Calculated properties

crystal  case  theory  remark  longitudinal wave velocity along the c axis at constant electric displacement [km/s]
wurtzite-type AlN with lanthanum substituted on 33.3% of the cation sites  (0001) film at +2% biaxial strain, one quasi-random Al32La16N48 cell  DFT-LDA  not checked against measurements  6.96
wurtzite-type GaN with boron substituted on 16.7% of the cation sites  stress-free, one quasi-random Ga40B8N48 cell  DFT-LDA  not checked against measurements  7.21
wurtzite-type GaN with yttrium substituted on 33.3% of the cation sites  (0001) film at +1% biaxial strain, one quasi-random Ga32Y16N48 cell  r2SCAN+rVV10  not checked against measurements  6.51
wurtzite GaN:Ge with 12.5% cation-site substitution and 4.17% of cation sites vacant for charge compensation  stress-free, one quasi-random Ga40Ge6N48 cell  r2SCAN+rVV10  not checked against measurements  7.94
wurtzite-type GaN with scandium substituted on 50% of the cation sites  (0001) film at +3% biaxial strain, one quasi-random Ga24Sc24N48 cell  r2SCAN+rVV10  not checked against measurements  6.79
GaN in the wurtzite structure  (0001) film at +2% biaxial strain  DFT (PBEsol)  not checked against measurements  7.70
wurtzite-type ZnO with magnesium substituted on 25% of the cation sites  stress-free, one quasi-random Zn36Mg12O48 cell  DFT (PBEsol)  not checked against measurements  6.61
wurtzite GaN with Mg on 8.33% of the cation sites and Hf on 8.33% of the cation sites  (0001) film at 0% biaxial strain, one quasi-random Ga40Mg4Hf4N48 cell  DFT (PBEsol)  not checked against measurements  7.11